{"compound": "rhombohedral CsGeBr3", "space_group": "R3m, rhombohedral", "method": "r2SCAN+rVV10", "minimum Ge–Br interatomic distance [Å]": 2.55, "minimum Cs–Br interatomic distance [Å]": 3.92}
{"compound": "GdSiO", "space_group": "R-3m, rhombohedral", "method": "r²SCAN", "minimum Gd–O interatomic distance [Å]": 2.28, "Si–Si nearest-neighbor distance [Å]": 2.41}